Simulation summary

Within MACE-MPA-0 (machine-learned potential), rhombohedral Ga2Al3As3Sb2 (space group R3m, #160) is found to have a C44 of 24.09 GPa, a maximum phonon frequency at Γ (simulation cell) of 338.6 cm⁻¹ and a mixing enthalpy with respect to R3m Ga5As3Sb2 and R3m Al5As3Sb2 of -0.245 meV/atom.

A 2D form of monoclinic HfS3 (space group P2_1/m, #11) (1 ML) was studied in r2SCAN+D3(BJ), where its average nearest-neighbour interatomic distance equals 2.322 Å, its vertical height h between the lowest and highest atoms equals 5.853 Å, its a-axis length equals 3.584 Å and its unit-cell edge length b equals 5.099 Å.

tetragonal Ni12PtCoMn2 (space group I4/mmm, #139) was studied in MACE-MPA-0 (machine-learned potential), where its volume equals 12 Å³ per atom.

Within PBE+D3(BJ), hexagonal InTe (space group P6_3/mmc, #194) is found to have an a-axis length of 4.317 Å and a cell parameter along the c axis of 17.57 Å.

Within PBE, a rhombohedral AlInAsSb(11-20) slab (space group R3m, #160) (4.4 Å thick film) is found to have an average nearest-neighbour interatomic distance of 2.557 Å, a slab thickness d between the centres of the outermost atoms of 3.208 Å and a shortest interatomic distance of 2.427 Å.

Within PBEsol, cubic SrCl2 is found to have a formation energy from the elements of -2.6 eV per atom. Experiment gives it a formation enthalpy of -828.9 kJ/mol (cubic, 298 K).

Within PBE, Sb substituting for Mg in MgLu2S4 (space group I41/amd) (1 in 4) (remark: doubtful) is found to have a total spin moment m_s of the cell of 0.273 Bohr magnetons and a maximum spin magnetic moment on a single atom of 0.094 Bohr magnetons.

Within PBE+D3(BJ), a wurtzite CdTe(11-20) slab (space group P6_3mc, #186) (9.4 Å thick film) is found to have a VBM depth below vacuum of 5.4 eV. Measurements on CdTe (F-43m) find an ionisation energy of 5.8 eV.